Computed values

Compound & Space group & System & Functional & Remark & Result & lab value \\
\hline
Ti$_2$CaO$_4$ & Cmcm & - & PBE & - & density of states within about 0.4 eV of the Fermi level 0.415 states/eV per atom & - \\
WNb$_2$CN$_2$ & P3m1 & - & PBE & - & lattice constant a 2.949 Å; lattice constant c 8.643 Å & - \\
ordered Ga$_{0.5}$Al$_{0.5}$N (100) surface & Pmn2$_1$ & 6.3 Å thick film & PBE & - & surface energy 1.88 J/m² & - \\
ZnCuS$_2$ & P$\bar{4}$m2 & $\mathrm{In_{Zn}}$ center, 25% In substitution & TPSS & doubtful & density of states within about 0.4 eV of the Fermi level 0.544 states/eV per atom & - \\
α-HgI$_2$ & - & two-dimensional crystal, 2 layers thick & PBE+D3(BJ) & - & cleavage energy 0.24 J/m² & - \\
WSiC$_2$ & R3m & $\mathrm{Al_{Si}}$ center, 1 out of 7 & PBEsol & - & lattice constant a 3.121 Å; lattice constant c 16.59 Å; mean distance from the doped site to its 4 nearest neighbours 2.023 Å; change in volume per atom 1.124 % & - \\
monoclinic TaInO$_4$ & - & $\mathrm{V_{Ta}}^{0}$ center, 24-atom simulation cell & PBEsol & - & net spin moment of the cell 5 μB; largest spin moment on one atom 0.927 μB & - \\
TaLa$_2$AsO$_8$ & Cm & - & MACE-MPA-0 (machine-learned potential) & - & formation energy -2.89 eV per atom & - \\
NiPtGeSi (010) surface & P2$_1$/m & 5.4 Å thick film & PBEsol & - & density of states within about 0.2 eV of the Fermi level 0.580 states/eV per atom & - \\
tetragonal MoNiSr$_2$O$_6$ (100) surface & - & 11.1 Å thick film & PBE & not the ground state & magnetic moment 0.20 μB per atom & - \\
Sc$_3$PO$_7$ & R3m & $\mathrm{F_{O}}$ center (4-fold site), 14.3% F substitution & PBEsol & - & lattice constant a 8.352 Å; lattice constant c 7.453 Å; mean distance from the doped site to its nearest neighbour 1.708 Å; change in volume per atom 5.049 % & - \\
InP (110) surface & - & 4.2 Å thick film & LDA & doubtful: it includes the strain energy of another functional's geometry & surface energy 0.65 J/m² & surface energy 0.86 J/m² ((110) face, fracture surface energy) \\
fluorite-type NiSi$_2$ (111) surface & - & 9.4 Å thick film & PBE & - & density of states within about 0.2 eV of the Fermi level 0.316 states/eV per atom & - \\
Mg$_2$Sr$_2$Ba$_2$P$_3$Cl$_3$ & Cm & - & HSE06 & - & calculated band gap 0.64 eV & - \\
Ge$_5$C & P3m1 & $\mathrm{He_{i}}^{0}$ center, 24-atom simulation cell, C-rich chemical potentials & PET-OMAD-S (machine-learned potential) & - & formation energy 0.86 eV & - \\
Y4Sc2AlInN8 & P1 & - & MACE-MPA-0 (machine-learned potential) & - & transverse speed of sound in a polycrystal 4.201 km/s; elastic Debye temperature 585.2 K & - \\